Simulation summary

- atomic Cl adsorbed on Al/Co-terminated CoAl(110) precovered with 6.6 Cl per nm², 0.91 nm² cell: rev-vdW-DF2 shortest bond from adsorbate Cl to surface Co 2.34 Å, shortest bond from adsorbate Cl to surface Al 2.50 Å